Simulation summary

crystal & case & functional & remark & adsorption energy E$_{ads}$ (negative = exothermic) [eV] \\
\hline
NEt3 adsorbed on dried amorphous SiO2, with strained, exposed Si and 1.4 free OH per nm² & coverage 0.69 per nm², intact & r2SCAN+rVV10 & this method missed its lab check; one small patch, and a learned potential made the glass; the surface is metastable, as it has a lower form & -1.83 \\
ZrCl$_4$ on clean Ru(0001) & non-dissociative adsorption, θ = 0.99 nm⁻² & RPA@PBEsol//r2SCAN+rVV10 & not checked against measurements & -2.69 \\
HCl on aminated monoclinic HfO$_2$(001) bearing 3.8 nm⁻² bridging NH$_2$ and 3.8 nm⁻² bridging OH & non-dissociative adsorption, θ = 0.95 nm⁻² & rev-vdW-DF2//r2SCAN+rVV10 & not checked against measurements; the surface is metastable, as it has a lower form; at best metastable, as a reacted form is lower in r2SCAN+rVV10 & -0.30 \\
AlMe3 adsorbed on bare α-Al2O3(1-102) & non-dissociative adsorption, θ = 0.82 nm⁻² & r2SCAN+rVV10 & not checked against measurements; counts from the monomer, though the vapour can be largely dimers & -2.65 \\
SiH$_2$Cl$_2$ on the clean rutile TiO$_2$(110) surface & non-dissociative adsorption, θ = 0.87 nm⁻² & HSE06-D3//r2SCAN+rVV10 & not checked against measurements; depends on the slab's thickness; at best metastable, as a reacted form is lower in r2SCAN+rVV10 & -0.99 \\
SiH4 adsorbed on Si(111), with one OH on each top Si atom & coverage 0.87 per nm², intact & CCSD(T)-corrected RPA+rSE//r2SCAN+rVV10 & not checked against measurements; an idealized termination & -0.19 \\
MeNH2 adsorbed on bare Mo(110) & non-dissociative adsorption, θ = 0.89 nm⁻² & RPBE & the same calculation in r2SCAN+rVV10 missed its lab check & -0.68 \\
AlCl3 adsorbed on the (10-10) face of β-Si3N4 carrying 4.5 × 10¹⁴ cm⁻² NH2 and 4.5 × 10¹⁴ cm⁻² NH & coverage 0.76 per nm², intact & HSE06-D3//r2SCAN+rVV10 & not checked against measurements; counts from the monomer, though the vapour can be largely dimers & -2.89 \\
AlMe2(OiPr) adsorbed on bare bixbyite Y2O3(111) & non-dissociative adsorption, θ = 0.52 nm⁻² & HSE06-D3//r2SCAN+rVV10 & not checked against measurements; counts from the monomer, though the vapour can be largely dimers & -4.00 \\
Pt(MeCp)Me3 adsorbed on amorphous InGaZnO4 with 6.9 OH per nm² & non-dissociative adsorption, θ = 0.86 nm⁻² & r2SCAN+rVV10 & not checked against measurements; one small patch, and a learned potential made the glass; the surface is metastable, as it has a lower form & -0.94 \\